First-principles data

Q: What does r²SCAN give for Zr3Pd12Al in No. 123?
A: The states at the Fermi level per eV per atom of its element (Zr 4d) is 0.18, the states at the Fermi level per eV per atom of its element (Pd 4d) is 0.034 and the states at the Fermi level per eV per atom of its element (Al 3p) is 0.19.

Task: estimate the r²SCAN result for Ag2SiAs2 in No. 122.
Answer: band centre from the valence band top (filled shells, As 4p) -3.66 eV

Q: What does r²SCAN give for La2NiGa7 in I41md?
A: The states at the Fermi level per eV per atom of its element (La 5d) is 0.29, the states at the Fermi level per eV per atom of its element (La 4f) is 0.079, the states at the Fermi level per eV per atom of its element (Ni 3d) is 0.36, the states at the Fermi level per eV per atom of its element (Ga 4s) is 0.039 and the states at the Fermi level per eV per atom of its element (Ga 4p) is 0.14.

Q: What does r²SCAN give for CaYSi4 in No. 119?
A: The shear modulus is 40.8 GPa, the Young's modulus is 104 GPa, the Poisson ratio is 0.28, the density is 3.34 g/cm³, the hydrostatic bulk modulus is 73.3 GPa and the universal anisotropy index is 0.59.

Q: What does r²SCAN give for Sr4CdZn in No. 123?
A: The colour CIELAB (L*) is 87, the colour CIELAB (a*) is -5, the colour CIELAB (b*) is 25 and the colour CIELAB (C*) is 25.

Q: What does HSE06 give for FrAm(PO4)2 in No. 12?
A: The computed least direct gap is 1.43 eV.

Task: estimate the r²SCAN result for Zr2AlSi3 in No. 38 (remark: metallic, and in good metals electrons carry most of the heat).
Answer: bulk over shear modulus 1.33, longitudinal sound speed 7.28 km/s, transverse sound speed 4.46 km/s, mean sound speed 4.93 km/s, Debye temperature 569 K and minimum lattice thermal conductivity 1.4 W/(m K)

Q: What does r²SCAN give for Ti3Nb3Sb2 in No. 155?
A: The bulk modulus is 152 GPa.

Task: estimate the r²SCAN result for K3ScCr2Se6 in No. 12.
Answer: volume 24 Å³ per atom

Task: estimate the r2SCAN+rVV10 result for C13H9F2NO in No. 2.
Answer: computed least direct gap 3.36 eV

Task: estimate the r²SCAN result for Mg5Pt4Zn4 in No. 87.
Answer: electrons per atom (filled shells, Pt 5d) 9.5, band centre from the Fermi level (filled shells, Pt 5d) -3.41 eV, electrons per atom (filled shells, Zn 3d) 10 and band centre from the Fermi level (filled shells, Zn 3d) -7.59 eV

Task: estimate the r²SCAN result for BaCa2Ag2In2 in R-3m.
Answer: colour CIELAB (L*) 82, colour CIELAB (a*) -2, colour CIELAB (b*) 21 and colour CIELAB (C*) 21

Task: estimate the r²SCAN result for EuCu4As2 in No. 166.
Answer: unscreened plasma energy of free electrons 3.38 eV, lowest plasmon 15.06 eV, sunlight absorbed by an opaque piece 55 %, daylight through a 10 nm film 27 %, width of hyperbolic range 0.00 eV and mean interband ε2 from 800 to 2500 nm 14

Q: What does r²SCAN give for Ti2Rh5Ge in Pbam (remark: metallic, and in good metals electrons carry most of the heat)?
A: The bulk over shear modulus is 2.19, the longitudinal sound speed is 6.13 km/s, the transverse sound speed is 3.27 km/s, the mean sound speed is 3.65 km/s, the Debye temperature is 451 K and the minimum lattice thermal conductivity is 1.2 W/(m K).

Task: estimate the r2SCAN+rVV10 result for Ca4BiNTe in Cmcm.
Answer: field gradient Vzz (Bi) -12.5 ×10²¹ V/m², field gradient's asymmetry (Bi) 0.19, quadrupole coupling size (Bi) 127 MHz, highest NQR line (Bi) 21.1 MHz, field gradient Vzz (N) 1.34 ×10²¹ V/m² and field gradient's asymmetry (N) 0.04

Q: What does r²SCAN give for SrMg2Ni9 in No. 166?
A: The net magnetic moment is 0.3 μB per atom.

Q: What does r²SCAN give for DyCoGe in Pnma?
A: The elastic constant (C11) is 184 GPa, the elastic constant (C12) is 41.2 GPa, the elastic constant (C13) is 60.9 GPa, the elastic constant (C22) is 206 GPa, the elastic constant (C23) is 69.0 GPa and the elastic constant (C33) is 129 GPa.

Task: estimate the r²SCAN result for UCu2Ge2 in No. 139.
Answer: electrons per atom (filled shells, U 6d) 2.7, band centre from the Fermi level (filled shells, U 6d) -3.27 eV, electrons per atom (filled shells, U 5f) 3.0, band centre from the Fermi level (filled shells, U 5f) -0.54 eV, electrons per atom (filled shells, Cu 3d) 9.7 and band centre from the Fermi level (filled shells, Cu 3d) -3.64 eV

Task: estimate the r²SCAN result for GdPd in Cmcm.
Answer: states at the Fermi level 0.66 per eV per atom

Q: What does r²SCAN give for RbHg2 in No. 74?
A: The permittivity at 633 nm (ε1) is 2.8 and the permittivity at 633 nm (ε2) is 3.5.

Task: estimate the r²SCAN result for MgMn2Ga2 in P4/mbm.
Answer: width of hyperbolic range 0.00 eV and mean interband ε2 from 800 to 2500 nm 42

Task: estimate the r²SCAN result for Ca3SbN in P63/mmc.
Answer: electrons per atom (filled shells, Sb 5s) 1.8, band centre from the valence band top (filled shells, Sb 5s) -8.76 eV, electrons per atom (filled shells, Sb 5p) 4.9, band centre from the valence band top (filled shells, Sb 5p) -1.90 eV, electrons per atom (filled shells, N 2p) 4.9 and band centre from the valence band top (filled shells, N 2p) -1.89 eV

Task: estimate the r2SCAN+rVV10 result for C14H14ClNO2S in P-1.
Answer: mean Bader basin volume (C) 10.4 Å³, mean Bader basin volume (H) 6.2 Å³, mean Bader basin volume (O) 17.5 Å³, mean Bader basin volume (N) 13.4 Å³, mean Bader basin volume (S) 5.7 Å³ and mean Bader basin volume (Cl) 30.2 Å³

Q: What does r²SCAN give for Ba2ZnSi2O7 in No. 15?
A: The electron density of states mass is 0.43 m_e, the effective density of conduction states at 300 K is 7.1e+18 per cm³, the distance to the next conduction band is 0.91 eV, the hole mass is 3.3 m_e, the hole density of states mass is 4.2 m_e and the effective density of valence states at 300 K is 2.2e+20 per cm³.

Task: estimate the r2SCAN+rVV10 result for Li3Tl3MgCl8 in No. 166.
Answer: mean electron effective mass 0.44 electron masses

Q: What does r²SCAN give for Zr5O2 in No. 15?
A: The interband ε2 (0.5 eV) is 52, the interband ε2 (0.75 eV) is 43, the interband ε2 (1 eV) is 37, the interband ε2 (1.25 eV) is 27, the interband ε2 (1.5 eV) is 21 and the interband ε2 (2 eV) is 19.

Task: estimate the r2SCAN+rVV10 result for ZrS2IBr in P-1.
Answer: mean Bader basin volume (Zr) 12.8 Å³, mean Bader basin volume (S) 26.1 Å³, mean Bader basin volume (I) 43.2 Å³ and mean Bader basin volume (Br) 33.6 Å³

Task: estimate the r²SCAN result for LaMgInSn in No. 47.
Answer: states at Fermi level with spin-orbit coupling 0.43 per eV per atom

Task: estimate the r²SCAN result for Sr2Pd6SiB in No. 166.
Answer: field gradient Vzz (Sr) 0.32 ×10²¹ V/m², field gradient's asymmetry (Sr) 0.00, quadrupole coupling size (Sr) 2.33 MHz, highest NQR line (Sr) 0.388 MHz, field gradient Vzz (Pd) -7.96 ×10²¹ V/m² and field gradient's asymmetry (Pd) 0.22

Q: What does r2SCAN shifted to the HSE06 gap give for In2Sn3S7 in No. 11?
A: The computed onset above band gap is 0.15 eV, the onset of direct absorption at 10 per μm is 2.09 eV, the direct absorption at 589 nm is 11 per μm and the efficiency of an ideal solar cell 0.5 μm thick by direct absorption is 27.9 %.

Task: estimate the r²SCAN result for RuAl8 in No. 139.
Answer: mean Bader basin volume (Ru) 30.4 Å³ and mean Bader basin volume (Al) 13.3 Å³

Task: estimate the r²SCAN result for TaRh2Pt in No. 123.
Answer: resistivity times mean free path along worst axis 11.9 ×10⁻¹⁶ Ω m²